Simulation summary

ZrLiSe2 [P-3m1], r2SCAN structure
functional: hybrid DFT (HSE06)
remark: the lattice has imaginary phonons at 295 K in one or more functionals
mean Fermi velocity: 6.86 ×10⁵ m/s

heavily germanium-doped GaN (P63mc, 2.78% of the nitrogen replaced, 1.2×10²¹ dopant atoms/cm³), periodic array of neutral dopants, at the undoped r2SCAN lattice, no spin-orbit coupling
functional: DFT (r2SCAN)
remark: not checked against measurements; one dopant per cell can't show mixed charge states
number of free carriers per dopant in the host's bands: 0.00